| Crystal | System | Functional | Remark | Result |
|---|---|---|---|---|
| gas-phase dissociation IrCp(CO)(NCMe) → IrCp(CO) + MeCN | NCMe: acetonitrile | r²SCAN-D4//ωB97X-D3(BJ) | not checked against measurements; a ground state's spin is unsure | bond dissociation energy D_0 1.69 eV |
| borosilicate glass with four B for every 15 Si, containing one interstitial Al atom | defect charge 0, ensemble average over cells | r2SCAN | the glass is a bond-switching model | Bader charge on the aluminum (Al) atom at the migration transition state 1.31 e; total magnetization at the diffusion saddle point 1 Bohr magnetons; shortest interatomic distance to Al at the migration transition state 1.83 angstrom; saddle-point strain energy of the amorphous network during migration 5.90 eV |
| Ba/Ta co-doped tetragonal ZrO<sub>2</sub> (P42/nmc) with 3.12% Ba and 6.25% Ta on the cation sites | σ = 0, single SQS configuration, Zr<sub>29</sub>Ta<sub>2</sub>BaO<sub>64</sub> | r²SCAN+rVV10 | this method missed its lab check | mean static dielectric constant at fixed strain 48.8; smallest principal component of the clamped static dielectric tensor 21.5; intermediate principal static dielectric constant at constant strain 56.8; largest principal static ε<sub>r</sub> at constant strain 68.2 |
| layered hexagonal AlN alloyed with Gd (33.3% of the cation sublattice), flat layers imposed | epitaxially strained to the (0001) plane of the wurtzite phase at +1% biaxial strain, single Al<sub>32</sub>Gd<sub>16</sub>N<sub>48</sub> SQS | PBEsol | not checked against measurements | energy above the wurtzite film 292.2 meV per formula unit |
| CH<sub>2</sub>OH adsorbed on Ru/Si-terminated CsCl-type RuSi(110) | - | optB88-vdW//rev-vdW-DF2 | the same calculation in rev-vdW-DF2 missed its lab check | formation energy referenced to gas-phase CH<sub>4</sub>, H<sub>2</sub>O and H<sub>2</sub> 1.32 eV |
| Be-substituted polar orthorhombic HfO<sub>2</sub> with Be on 9.38% of cation sites and 4.69% of the O sites vacant to compensate it | mechanically free, single Hf<sub>29</sub>Be<sub>3</sub>O<sub>61</sub> SQS, monodomain, long axis as 1, polarization as 3, sign of P taken from the fluorite reference | PBEsol | not checked against measurements; the polar phase is strongly distorted; a more distorted form of the stress-free polar phase is lower | piezoelectric charge coefficient (d33) -1.3 pm/V; piezoelectric charge coefficient (d31) -1.1 pm/V; piezoelectric charge coefficient (d32) -1.7 pm/V; piezoelectric charge coefficient (d15) 0.1 pm/V; piezoelectric charge coefficient (d24) 9.8 pm/V; clamped-film piezoelectric coefficient d33,f along c -2.21 pm/V |
| cyclo[C(CH3)(O)CHCHCHCH] adsorbed on Rh(111) | - | optB88-vdW//rev-vdW-DF2 | the same calculation in rev-vdW-DF2 missed its lab check | formation energy referenced to gas-phase CH<sub>4</sub>, H<sub>2</sub>O and H<sub>2</sub> 5.21 eV |
| bare Ru(0001) | Cl atom (in Cl4Ta; bonded to Ta, and to Ru of the surface; one of 3 alike) of the adsorbed product of the step TaCl5 → TaCl4* + Cl*, coverage 0.99 per nm² | RPBE ΔSCF on r²SCAN+rVV10 geometries | not checked against measurements; the product may have lower forms | Cl 2p3/2 XPS chemical shift (work function of the adsorbate-free surface added) from the average of the chemically distinct Cl atoms bonded to Ta in gas-phase TaCl<sub>5</sub> -2.13 eV |
| post-reaction complex for the gas-phase ligand metathesis RhF<sub>6</sub> + AlH<sub>3</sub> → RhHF<sub>5</sub> + AlH<sub>2</sub>F | spin quartet | PBE0-D3(BJ)//ωB97X-D3(BJ) | not checked against measurements | relative enthalpy ΔH at 298 K (isolated reactants taken as zero) -616.7 kJ mol⁻¹ |
| a-HfO<sub>2</sub> with an OH site density of 6.7 sites/nm² | trichloro(propyl)silane adsorbed, lateral cell area: 1.19 nm² | r²SCAN+rVV10 | includes a rearrangement of the surface; one patch of a glass that a learned potential made | d<sub>min</sub>(Si_molecule–O_surface) 1.72 angstrom; d<sub>min</sub>(Cl_molecule–Hf_surface) 2.85 angstrom; d<sub>min</sub>(Cl_molecule–H_surface) 2.13 angstrom; largest Si-Cl bond stretch on adsorption 14 %; total Bader charge of the adsorbed molecule 0.05 e |
| amorphous In-Ga-Zn-O (In:Ga:Zn = 1:3:6) | O atom (neighbours Ga at 1.85 Å (which has 4 O), Ga at 1.85 Å (4 O), Zn at 2.02 Å (3 O); 3.46 Å from the defect) at an O vacancy (charge 0; the missing O was bonded to 1 Ga and 2 Zn; nearest metals Ga at 1.5 Å, Zn at 1.6 Å, Zn at 2.6 Å, Ga at 2.9 Å and Zn at 3.7 Å) | LAK on r²SCAN geometries | such values missed their lab check; a learned potential made the glass; includes a lasting rearrangement of the glass | ¹⁷O NMR quadrupolar coupling parameter C_Q 4.11 MHz; quadrupole asymmetry parameter η 0.75 |
| few-layer WS<sub>2</sub> (4 layers) with AbA CaC AcA CaC stacking order | stacking notation starts at the bottom, capitals mark anions | optB86b-vdW | not checked against measurements | separation of the closest atomic planes of layers 1 and 2 (numbered bottom to top) 3.066 angstrom; separation of the closest atomic planes of layers 2 and 3 (numbered bottom to top) 3.072 angstrom; separation of the closest atomic planes of layers 3 and 4 (numbered bottom to top) 3.074 angstrom |